Within optB88-vdW//rev-vdW-DF2, NH3* on Ru(10-15) at an EtCp precoverage of 1.8 nm⁻² (1.69 nm² cell) (remark: the same calculation in rev-vdW-DF2 missed its lab check on clean surfaces) is found to have an adsorption energy E_ads (negative = bound) of -1.02 eV.
Within optB88-vdW//rev-vdW-DF2, SiH3N(CH3)2 adsorbed on Si-terminated TaSi2(10-12) precovered with 11.8 Si per nm² (1.53 nm² cell) (remark: the same calculation in rev-vdW-DF2 missed its lab check on clean surfaces) is found to have an adsorption energy E_ads (negative = bound) of -1.10 eV.
Within RPBE//rev-vdW-DF2, SiH3CH3 adsorbed on Ni-terminated δ-Ni2Si(100) (axes b < a < c) precovered with 5.7 Cl per nm² (1.05 nm² cell) (remark: the same calculation in rev-vdW-DF2 missed its lab check on clean surfaces) is found to have an adsorption energy E_ads (negative = bound) of -0.53 eV.
W(CO)6 adsorption on fluorinated bixbyite In2O3(111), bridging F coverage 3.4 nm⁻² (coverage 0.56 per nm², intact) was studied in ωB97M-V//r2SCAN+rVV10 (remark: not checked against measurements), where its adsorption energy (negative if bound) equals -0.74 eV.
Within RPBE-D3//r2SCAN+rVV10, CF2 adsorbed on bare tetragonal SrTiO3(001), TiO2-ended (coverage 0.83 per nm², intact) (remark: not checked against measurements; the real surface's reconstruction is left out; at best metastable, as a reacted form is lower in r2SCAN+rVV10) is found to have an adsorption energy (negative if bound) of -1.75 eV.
Within RPBE//rev-vdW-DF2, the SiH3Cl adsorbate on a NiSi(111) slab with Ni/Si termination and 1.9 preadsorbed C5H5 per nm² (1.54 nm² cell) (remark: the same calculation in rev-vdW-DF2 missed its lab check on clean surfaces; an adsorbed state may be short-lived) is found to have an adsorption energy E_ads (negative = bound) of 0.21 eV.
Within ωB97M-V//r2SCAN+rVV10, O2 adsorbed on GaN(0001), with H on three in four of the top Ga atoms (coverage 0.95 per nm², intact) (remark: not checked against measurements; the slab has an unscreened polarization field; at best metastable, as a reacted form is lower in r2SCAN+rVV10) is found to have an adsorption energy (negative if bound) of -0.30 eV.
MoI4 adsorbed at 4.0 N(CH3)2 nm⁻² precoverage on the Si-terminated tetragonal MoSi2(112) surface (1.24 nm² cell) was studied in RPBE//rev-vdW-DF2 (remark: the same calculation in rev-vdW-DF2 missed its lab check on clean surfaces; it may split as it lands), where its adsorption energy E_ads (negative = bound) equals 0.59 eV.
W(CO)6 adsorbed on fluorinated rutile TiO2(110), with 5.2 terminal F and 5.2 bridging F per nm² (coverage 0.87 per nm², intact) was studied in HSE06-D3//r2SCAN+rVV10 (remark: not checked against measurements; the gap nearly closes, so it's sensitive to the cell and method; depends on the slab's thickness; the surface is metastable, as it has a lower form), where its adsorption energy (negative if bound) equals -0.61 eV.
Within RPBE//rev-vdW-DF2, I-precovered (5.9 atoms/nm²), Si-terminated C54-TiSi2(111) with adsorbed TiF4 (1.36 nm² cell) (remark: the same calculation in rev-vdW-DF2 missed its lab check on clean surfaces; the layer has a lower arrangement that the search missed) is found to have an adsorption energy E_ads (negative = bound) of 0.27 eV and a change in adsorbate binding energy from the clean surface (positive = weakened, negative = strengthened) of 0.18 eV.
SiH2(NHtBu)2 adsorbed on bare β-Si3N4(0001) (coverage 0.67 per nm², intact) was studied in RPBE-D3//r2SCAN+rVV10 (remark: not checked against measurements; partly dissociated, with a bond stretched by over 18%; the surface is metastable, as it has a lower form; at best metastable, as a reacted form is lower in r2SCAN+rVV10), where its adsorption energy (negative if bound) equals -5.00 eV.
SiHCl3 adsorbed on Si-terminated IrSi(011) (axes b < a < c) precovered with 7.6 Si per nm² (1.57 nm² cell) was studied in rev-vdW-DF2 (remark: this method missed its lab check on clean surfaces), where its adsorption energy E_ads (negative = bound) equals -0.45 eV and its change in adsorbate binding energy from the clean surface (positive = weakened, negative = strengthened) equals 0.02 eV.
Al/Ru-terminated RuAl(110) with adsorbed CH3NH2 was studied in optB88-vdW//rev-vdW-DF2 (remark: the same calculation in rev-vdW-DF2 missed its lab check), where its adsorption energy E_ads (negative = bound) equals -1.24 eV and its ΔEf (vs. CH4(g), NH3(g), H2(g)) equals -0.21 eV.
MoO2(acetylacetonate)2 adsorbed on Mo(321) with an O precoverage of 7.8 nm⁻² (1.67 nm² cell, acac: acetylacetonate) was studied in rev-vdW-DF2 (remark: this method missed its lab check on clean surfaces), where its adsorption energy E_ads (negative = bound) equals -3.55 eV.
Within optB88-vdW//rev-vdW-DF2, AlCpI2 adsorbed on Al-terminated NiAl(100) (remark: the same calculation in rev-vdW-DF2 missed its lab check; an adsorbate's ring lies on the surface, and has nearly left its metal) is found to have an adsorption energy E_ads (negative = bound) of -3.63 eV and a formation energy (reference phases: Al(s), CH4(g), HI(g), H2(g)) of 0.05 eV.
the Ir(C2H4)2(acac) adsorbate on Ir(211) in the presence of 2.2 pre-adsorbed Si atoms per nm² (1.82 nm² cell, acac: acetylacetonate) was studied in r2SCAN+rVV10//rev-vdW-DF2 (remark: the same calculation in rev-vdW-DF2 missed its lab check on clean surfaces; an adsorbed state may be short-lived), where its adsorption energy E_ads (negative = bound) equals -4.33 eV.
Within rev-vdW-DF2//r2SCAN+rVV10, aniline adsorbed on hydroxylated α-Al2O3(1-102), with 4.1 terminal OH and 4.1 bridging OH per nm² (coverage 0.82 per nm², intact) (remark: not checked against measurements) is found to have an adsorption energy (negative if bound) of -1.81 eV.
Within r2SCAN+rVV10, O3 on a Ge(100)-(2×1) slab whose dimers each hold one SH and one H, with all SH on the same side of the row (coverage 0.78 per nm², intact) (remark: not checked against measurements; at best metastable, as a reacted form is lower in r2SCAN+rVV10; a bond of the surface opens) is found to have an adsorption energy (negative if bound) of -1.29 eV.
Co/Si-terminated CoSi2(110) with adsorbed CH3CH(CH3)NCHCH3 was studied in optB88-vdW//rev-vdW-DF2 (remark: the same calculation in rev-vdW-DF2 missed its lab check), where its adsorption energy E_ads (negative = bound) equals -1.84 eV and its ΔEf (vs. CH4(g), NH3(g), H2(g)) equals 2.64 eV.
Zn(C2H5)2_ads on platinum (111) was studied in RPBE//rev-vdW-DF2 (remark: the same calculation in rev-vdW-DF2 missed its lab check; some starts fell apart, so it may be short-lived), where its adsorption energy E_ads (negative = bound) equals -0.33 eV and its formation energy w.r.t. Zn(s) + CH4(g) + H2(g) equals 3.44 eV.
Within optB88-vdW//rev-vdW-DF2, Si2H6/Rh(211) precovered with hfac at a density of 1.7 nm⁻² (1.78 nm² cell, hfac: hexafluoroacetylacetonate) (remark: the same calculation in rev-vdW-DF2 missed its lab check on clean surfaces; an adsorbed state may be short-lived; only a state on top of the layer, and a chemisorbed one may have been missed; it may split as it lands; the layer has a lower arrangement that the search missed) is found to have an adsorption energy E_ads (negative = bound) of -0.51 eV.
atomic I adsorbed on Si-terminated NbSi2(10-12) precovered with 11.7 O per nm² (1.53 nm² cell) was studied in optB88-vdW//rev-vdW-DF2 (remark: the same calculation in rev-vdW-DF2 missed its lab check on clean surfaces; the surface itself rearranges; the layer rearranges into a higher form than its reference, and a lower one may exist; the layer has a lower arrangement that the search missed; may include a further rebuilding of the surface), where its adsorption energy E_ads (negative = bound) equals -2.13 eV and its change in adsorbate binding energy from the clean surface (positive = weakened, negative = strengthened) equals 0.64 eV.
Within rev-vdW-DF2, SiH4 adsorbed on the Ru/Si-terminated (110) facet of RuSi with CsCl-type structure at an Cl precoverage of 7.2 per nm² (0.97 nm² cell) (remark: this method missed its lab check on clean surfaces; the surface itself rearranges; the layer rearranges into a higher form than its reference, and a lower one may exist) is found to have an adsorption energy E_ads (negative = bound) of -0.97 eV.
Within r2SCAN+rVV10, SiH2Cl2 on pristine rutile-type GeO2(110) (coverage 0.93 per nm², intact) (remark: not checked against measurements; depends on the slab's thickness; at best metastable, as a reacted form is lower in r2SCAN+rVV10) is found to have an adsorption energy (negative if bound) of -0.85 eV.
Within rev-vdW-DF2//r2SCAN+rVV10, Cl2 on a fluorinated rutile SnO2(110) slab with 4.7 terminal and 4.7 bridging F per square nanometre (coverage 0.78 per nm², intact) (remark: not checked against measurements; the gap nearly closes, so it's sensitive to the cell and method; depends on the slab's thickness) is found to have an adsorption energy (negative if bound) of -0.27 eV.
Within r2SCAN+rVV10//rev-vdW-DF2, AlI3 adsorbed on the Al-terminated Al3Ta(110) surface pre-covered by 15.1 F nm⁻² (1.4 nm² cell) (remark: the same calculation in rev-vdW-DF2 missed its lab check on clean surfaces; the surface itself rearranges; the layer rearranges into a lower form than its reference; it may split as it lands; the layer has a lower arrangement that the search missed; the search may have missed a lower arrangement of the layer; may include a further rebuilding of the surface) is found to have an adsorption energy E_ads (negative = bound) of -0.77 eV.
Within RPBE-D3//r2SCAN+rVV10, Si(OEt)4 adsorbed on bare hexagonal La2O3(0001) (coverage 0.83 per nm², intact) (remark: not checked against measurements) is found to have an adsorption energy (negative if bound) of -1.85 eV.
Within rev-vdW-DF2, SiH3CH3 adsorbed on Si-terminated PtSi(011) (axes b < a < c) precovered with 3.8 CH3 per nm² (1.58 nm² cell) (remark: this method missed its lab check on clean surfaces) is found to have an adsorption energy E_ads (negative = bound) of -0.33 eV and a change in adsorbate binding energy from the clean surface (positive = weakened, negative = strengthened) of -0.03 eV.
PH3 on AlN(0001) with 0.75 F per top Al atom (coverage 1.00 per nm², intact) was studied in ωB97M-V//r2SCAN+rVV10 (remark: not checked against measurements; the slab has an unscreened polarization field; a bond of the surface opens), where its adsorption energy (negative if bound) equals -1.67 eV.
Within RPBE//rev-vdW-DF2, Co(acac)2 adsorbed on Al/Co-terminated CoAl(110) (acac: acetylacetonate) (remark: the same calculation in rev-vdW-DF2 missed its lab check; the program warned about an electronic state) is found to have an adsorption energy E_ads (negative = bound) of 0.22 eV.
Within r2SCAN+rVV10//rev-vdW-DF2, MoBr4 adsorbed on the Si-terminated Mo3Si(110) surface pre-covered by 5.9 I nm⁻² (1.35 nm² cell) (remark: the same calculation in rev-vdW-DF2 missed its lab check on clean surfaces; an adsorbed state may be short-lived) is found to have an adsorption energy E_ads (negative = bound) of -0.48 eV.
Cu(hfac)2 adsorbed on Al-terminated θ-CuAl2(001) precovered with 10.9 H per nm² (1.83 nm² cell, hfac: hexafluoroacetylacetonate) was studied in optB88-vdW//rev-vdW-DF2 (remark: the same calculation in rev-vdW-DF2 missed its lab check on clean surfaces; the surface itself rearranges; the layer rearranges into a higher form than its reference, and a lower one may exist; it may split as it lands), where its adsorption energy E_ads (negative = bound) equals -5.35 eV and its change in adsorbate binding energy from the clean surface (positive = weakened, negative = strengthened) equals 1.25 eV.